Crystal & Symmetry & Case & Theory & Result \\
\hline
ordered Si0.5Ge0.25Sn0.25 & P3m1, no. 156 & - & PET-OMat-S (machine-learned potential) & volume 25 Å³/atom \\
Ti4PtAg & P4/mmm, no. 123 & - & r²SCAN+SOC & volume 17 Å³/atom \\
ordered LiCl0.5I0.5 & I-42d, no. 122 & - & LDA & theoretical band gap 4.5 eV \\
ScRuRhGa & F-43m, no. 216 & - & MS0 & density of states within about 0.2 eV of the Fermi level 0.609 states/eV per atom; mean Fermi velocity 4.565 10⁵ m/s \\
Sr4PtAu & P4/mmm, no. 123 & - & PET-OMat-S (machine-learned potential) & elastic constant C44 6.68 GPa; Poisson's ratio (Hill average) 0.324; longitudinal speed of sound in a polycrystal 2.869 km/s; transverse speed of sound in a polycrystal 1.464 km/s; elastic Debye temperature 147.9 K \\
ordered NbTe0.25S1.75 & P3m1, no. 156 & - & rVV10 & energy of formation -1.0 eV/atom \\
rhombohedral barium metatitanate & R3m, no. 160 & -0.8% biaxial strain in the (11-20) plane & TPSS & energy relative to the unstrained cell 2.065 meV/atom; mean in-plane stress, positive in tension -2.789 GPa \\
Ga7NP3Bi3 & R3m, no. 160 & - & HSEsol & theoretical band gap 0.0 eV \\